First-principles data

Q: What does r2SCAN on r2SCAN+rVV10 geometries give for an N atom (in C12H31MoN4; bonded to 2 C and Mo) of reacted Mo(NtBu)2(NMe2)2 (turned into C12H31MoN4 (with H from the slab, on O)) on non-crystalline SiO2 carrying 4.1 OH per nm² of surface (at a coverage of 0.34/nm²) (remark: one small patch, and a learned potential made the glass; the surface is metastable, as it has a lower form; other products may be lower)?
A: The Bader charge of N (ground state) is -1.18 e, the Bader charge of N (with the core hole, counting its charge) is -1.17 e and the adsorbate's gain of Bader electrons with the core hole (which overstates the charge transfer) is 0.09.

Q: What does DFT-r2SCAN give for a N interstitial in beta-trisilicon tetranitride (P6_3/m) (charge -3, atom: N with 2 Si at 1.64 Å, 4.4 Å from the defect)?
A: The Bader charge of N (ground state) is -2.21 e and the change in the Bader charge of N (from the perfect crystal) is 0.10 e.

Q: What does DFT-r2SCAN give for a defect pair of an O substitutional on N and a H interstitial in w-aluminium nitride (charge 0, atom: N with 4 Al at 1.85 to 1.91 Å, 2.3 Å from the defect)?
A: The Bader charge of N (ground state) is -2.38 e and the change in the Bader charge of N (from the perfect crystal) is 0.02 e.

Q: What does DFT-r2SCAN give for a defect pair of a Sn substitutional on Hf and a N interstitial in monoclinic hafnium dioxide (P2_1/c) (charge +3, atom: N with 3 O at 1.39 to 1.43 Å, 1 Sn at 2.29 Å and 2 Hf at 2.81 to 2.85 Å, part of the defect)?
A: The Bader charge of N (ground state) is 0.41 e.